Calculated properties

GW (G0W0@HSE06) gives Sr2ZrSnO6 (P4/mmm) a calculated direct gap E_g,dir of 5.522 eV and a median energy of optical transitions of 11.26 eV. HISS gives ordered CaSn2Se1.5S1.5 (P2/m, monoclinic) an electron band mass of 0.22 mₑ. PET-OMAD-S (machine-learned potential) gives GaAl7P2As6 (Pm) a Debye temperature Θ_D from the average sound velocity of 378.7 K. PBEsol+DMFT predicts that Ti2PtAl3 (P63/mmc) has a calculated energy gap of 0.00 eV. DFT (PBEsol) predicts that PtNi2Ge4 (R-3m, rhombohedral) (+2.4% isotropic strain within the (0001) plane) has a volume of 15.7 Å³ per atom. hybrid DFT (HSE06) predicts that TaAu3 (Pmmn, orthorhombic) (in the ZrAu3 lattice) has a density of electronic states g(E) within roughly 0.2 eV on either side of the Fermi level of 0.251 states/eV per atom. r2SCAN+rVV10 gives PbSnSe2 (Amm2, orthorhombic) a volume of 27.5 Å³ per atom. hybrid DFT (HSE06) gives CsAuSe2 (P4/mbm, tetragonal) (pressure: 1 GPa) a unit cell dimension a of 8.265 Å, a c-axis lattice parameter of 3.735 Å, a mass density of 6.350 g/cm³, a mean distance to the closest neighbouring atom of 2.784 Å, a shortest Au nearest-neighbour distance of 2.478 Å and a longest Au bond length in the first coordination shell of 2.478 Å. WC gives CaZnSe2 (I-42d) a softest optical mode frequency at q = 0 (negative if unstable) of 45.94 cm^-1. PET-MAD-S 1.6 (machine-learned potential) gives Ga2PSb (Pmc21) a formation energy from the elements of -0.31 eV/atom. DFT (PBEsol) gives CaIn2I4 (C2/m) a G_H of 6.08 GPa, an aggregate Young's modulus Y (VRH) of 15.62 GPa, a Poisson's ratio (Voigt–Reuss–Hill average) of 0.283, a v_L (polycrystal) of 2.054 km s⁻¹ and a transverse sound velocity v_t of the polycrystalline aggregate of 1.129 km s⁻¹. DFT (r2SCAN) predicts that Ba3SiS4O (R3m, rhombohedral) (pressure: 0.5 GPa) has a volume of 27.7 Å³ per atom. DFT (PBEsol) predicts that Ti5Mo4Al (P4/mmm, tetragonal) has a formation energy from the elements of -0.16 eV/atom. DFT (PBEsol) gives a 2D slab of Hg6TeS3Se2 (in-plane strain: +0.8%, biaxial) an electron band mass of 0.21 mₑ. TM gives MgHg5S2Te4 (P3m1, trigonal) (+2.4% isotropic strain within the (0001) plane) a volume of 32.1 Å³ per atom. hybrid DFT (HSE06) gives Na5CuO2Te (P4/mmm, tetragonal) (shear strain of +3.6% between the [100] and [001] directions) an electron band mass of 0.53 mₑ. SCAN predicts that Cs3RhO4 (I4/mmm) (remark: doubtful: it includes the strain energy of another functional's geometry) has a formation energy from the elements of -1.20 eV/atom. DFT (PBEsol) gives Pb3SnTe4 (C2/m, monoclinic) (-1% isotropic strain within the (001) plane) (remark: doubtful: the gap is so narrow that the bands may be inverted) an electron band mass of 0.11 mₑ. DFT (r2SCAN) predicts that LuZr4In (Cmmm, orthorhombic) has a volume of 23.8 Å³ per atom. SevenNet-0 (machine-learned potential) gives Cu2Mo2O7 (P-1, triclinic) a softest optical mode frequency at q = 0 (negative if unstable) of 43.34 cm^-1. DFT (PBEsol) predicts that ordered Cs0.5Rb0.5H (P4/mmm, tetragonal) (+2.4% (110) biaxial strain, out-of-plane dimension fixed) has a softest optical mode frequency at q = 0 (negative if unstable) of 19.19 cm^-1, an average high-frequency dielectric constant of 3.628 and a zero-frequency electronic refractive index (directional average) of 1.905. DFT (PBEsol) predicts that Ag2ZnSnS4 (P-42m, tetragonal) (P-42m-ordered, unlike-pair fraction 33%) has a volume of 22.8 Å³ per atom. DFT (r2SCAN) predicts that Ni3PdPt4Pb4 (I4mm, tetragonal) has a density of electronic states g(E) within roughly 0.4 eV on either side of the Fermi level of 0.742 states/eV per atom. DFT (PBEsol) gives Zr4NbC4 (I4/m, tetragonal) a K_0 of 204 GPa. PBEsol+DMFT gives Ca2RuO4 (Cmce, orthorhombic) a largest screened d-shell local moment in the paramagnetic phase of 1.204 μ_B, a highest instantaneous on-site magnetic moment of the d electrons of 1.854 μ_B and a quasi-particle mass in units of the bare band mass of 2.776. DFT (r2SCAN) gives Hf6SnBi2 (P-62m, hexagonal) (+3% [0001] uniaxial strain) a density of electronic states g(E) within roughly 0.2 eV on either side of the Fermi level of 0.344 states/eV per atom, a total energy per atom referenced to zero strain of 6.877 meV/atom and a uniaxial stress σ (positive in tension) of 3.283 GPa. DFT (r2SCAN) gives C40 TaSi2 (+2% strain along [11-20], no Poisson relaxation) a mean distance to the closest neighbouring atom of 2.573 Å, a shortest Ta nearest-neighbour distance of 2.609 Å and a longest Ta bond length in the first coordination shell of 2.878 Å. DFT (PBEsol) predicts that ferruccite (NaBF4) (Cmcm, orthorhombic) (+2.4% strain along [001], no Poisson relaxation) has a mean distance to the closest neighbouring atom of 1.572 Å, a shortest Na nearest-neighbour distance of 2.377 Å and a longest Na bond length in the first coordination shell of 2.553 Å. SevenNet-0 (machine-learned potential) gives sanmartinite (ZnWO4) (+1% [001] uniaxial strain) a total energy per atom referenced to zero strain of 0.577 meV/atom and a uniaxial stress σ (positive in tension) of 1.615 GPa. DFT (PBEsol) gives CdC2N2S2 (C2/c) (on the lattice of CaC2N2S2) (remark: doubtful) a hole conductivity effective mass (directional harmonic mean) of 1.242 mₑ. rVV10 predicts that C4H10F4SnS2 (P21/c, monoclinic) has a volume of 10.6 Å³ per atom. hybrid DFT (HSE06) gives Ru2As2TeSe (P-1) (at 2 GPa) a volume of 18.2 Å³ per atom.